DFT results

With PBE0-D3(BJ) on r²SCAN+rVV10 geometries, we obtain for the reaction Si-OH + H2S → Si-SH + H2O of one molecule with one Si-OH bond in amorphous SiO2 (OH/Si = 1/6, modeled as Si36O75H6) (at one 1.62 Å bond picked for a low product, with the attacked Si bonded to 4 O, and the leaving O to 1 H and 1 Si at an angle of 118° to the bond) (remark: barely checked against measurements; the glass is a bond-switching model; probably about 0.2 eV too low, to judge by coupled cluster on molecules) a transition-state energy relative to the gas-phase molecule and pristine glass of 1.48 eV and an Ea (from the molecule's lowest state next to the bond) of 2.16 eV.
Calculations on a La atom occupying a Hf lattice site in ferroelectric orthorhombic HfO2 (net spin 2 μB at charge +1 and 1 μB at charge 0, in a metastable form at charge 0) with DD-r²SCAN (remark: the same atoms are lower as another defect; from an extrapolated curve; such barriers missed their lab check, and real ones can be far lower) yield a classical barrier for hole capture at charge state 0 (configuration-coordinate diagram) of 0.00 eV and a Marcus hole-capture barrier, q = 0 of 0.02 eV.
With r²SCAN ΔSCF, we obtain for a Zn atom (neighbours O at 1.92, 1.94, 1.96 and 2.05 Å; nearest metal Ga at 2.73 Å) in amorphous Ga-Zn oxide (Ga:Zn = 1:5) (defect-free, quenched sample 6) (remark: not checked against measurements; a learned potential made the glass) a XPS chemical shift ΔEb of the Zn 2p level relative to its mean in the defect-free film of 0.15 eV.
Calculations on a C atom (in C6H16HfN2; bonded to 3 H and C; one of 2 alike) of the adsorbed product of the step O-H* + O-Hf(NEtMe)3* → (O)2Hf(NEtMe)2* + HNEtMe (earlier: Hf(NEtMe)4 binds at O-H and loses NEtMe as HNEtMe) on amorphous Ta2O5 surface at a coverage of 4.7 OH per nm² (coverage 0.79 per nm²) with PBEsol ΔSCF on r²SCAN+rVV10 geometries (remark: not checked against measurements; one small patch, and a learned potential made the glass; the surface is metastable, as it has a lower form; the product may have lower forms) yield a ΔBE(C 1s) vs. C bonded to 3 H and 1 C in Hf(NEtMe)4(g) of -0.71 eV.
With ωB97X-D3(BJ), we obtain for the protonolysis reaction SiBr4(g) + (CH3)3CNH2(g) → SiBr3NHC(CH3)3(g) + HBr(g) a d(Si–N) of the new bond in the first product of 1.68 Å, a Si–N Mayer bond order in the first product (new bond) of 1.34, a q_Si (Hirshfeld, product 1) of 0.32 e, a length of the newly formed H–Br bond in the second product of 1.42 Å and a MBO of the newly formed H–Br bond in product 2 of 0.99.
With rev-vdW-DF2, we obtain for SiH2CH3 on Si-terminated tetragonal MoSi2(112) in the presence of preadsorbed chlorine (8.1 × 10¹⁴ atoms/cm²) (1.24 nm² cell) (remark: the surface itself rearranges; the layer rearranges into a higher form than its reference, and a lower one may exist; an adsorbed state may be short-lived; the layer has a lower arrangement that the search missed; may include a further rebuilding of the surface) a shortest silicon-silicon bond from adsorbate to surface of 2.40 Å, a carbon–hydrogen bond length in the adsorbate of 1.10 Å, a carbon–silicon bond length in the adsorbate of 1.89 Å and a silicon–hydrogen bond length in the adsorbate of 1.49 Å.
With HSE06, we obtain for V_O–N complex near the a-HfO2/a-InGa3Zn2O8 interface (1.4 Å into the amorphous InGa3Zn2O8 from interface 1) (remark: one site in one model; the glass itself may hold the carrier; the defect moves or rebonds away from this site; a nearby site is lower; a lower state of another sort isn't counted; includes a wider rearrangement of the stack; an unsure charge correction; this method missed its lab check) a thermodynamic charge-state transition energy (+3/+1) measured from the valence band top of amorphous InGa3Zn2O8 of 2.62 eV.
Calculations on an individual Hf adatom on the TiN(111) slab whose next-layer N sites are saturated with adsorbed NH with r²SCAN+rVV10 (remark: an idealized termination) yield a shortest distance to an N atom at the transition state of the lowest-barrier hop of 1.90 Å, a hTS of the easiest hop (zero at the clean surface's outermost atom) of 0.26 Å, a Bader charge in the transition state (TS) of the easiest hop of 2.23 e and an abs(μ_spin) on the adatom (Hirshfeld, easiest-hop saddle) of 0.00 Bohr magnetons.